Computed values

- InGaZnO4 with an amorphous structure, O atom (neighbours Ga at 1.85 Å (which has 4 O), Zn at 2.05 Å (4 O), Zn at 2.13 Å (5 O), In at 2.15 Å (5 O); 3.01 Å from the defect) at an O vacancy (charge 0; the missing O was bonded to 1 In, 1 Ga and 1 Zn; nearest metals Ga at 1.8 Å, In at 2.1 Å, Zn at 2.4 Å, Ga at 2.8 Å and Ga at 3.2 Å): r2SCAN (remark: such values missed their lab check; a learned potential made the glass; it may ionize in a larger cell) quadrupole coupling C_Q of ¹⁷O -2.97 MHz, field-gradient asymmetry η 0.27